At the r²SCAN level, TiAuZn₄ in P6/mmm shows a resistivity from phonons at 300 K (in the basal plane) of 29.93 μΩ cm, a resistivity from phonons at 300 K (along c) of 15.85 μΩ cm, an electron-phonon coupling constant λ of 0.442 and an electrons' mean free path at 300 K of 5.388 nm. According to HSE, RbLi₅Bi₂ in P3m1 has a theoretical smallest direct gap of 0.271 eV. According to vdW-DF-cx, Rb₄SSe in P4/mmm has a volume of 40.2 Å³/atom. At the r²SCAN level, LaAlH₆ in Fm3̄m shows a lowest optical phonon at the zone centre (negative if imaginary) of -291.0 cm⁻¹. At the PET-OMat-S+D3(BJ) (machine-learned potential) level, Hg₄CdSeTe₄ in R3m (shear strain of +1.2% between the [112̄0] and [0001] directions) (remark: without LO-TO splitting) shows a top optical phonon of 160 cm-1. At the MACE-MPA-0 (machine-learned potential) level, Ca₂TiPtO₆ in I4/m shows a highest zone-centre vibration of the computed cell of 761.2 cm⁻¹. According to r²SCAN, BiNbO₄ (bismuth niobate) in I4₁/a has a mean electron mass of 1.01 m_e. At the WC level, MgAu2Sn in Fm-3m shows a volume of 19.2 Å³/atom. According to r²SCAN, Cs3InCl6 in R-3 has a volume of 37.1 Å³/atom. At the GGA-PBEsol level, Cu₃VSe₃Te in R3m shows an elastic Debye temperature of 238.4 K. At the HSE12 level, Au₃Ag₂ in Immm shows a volume of 17.6 Å³/atom. According to LDA, ScSb3S6 in R-3 has a volume of 24.4 Å³/atom.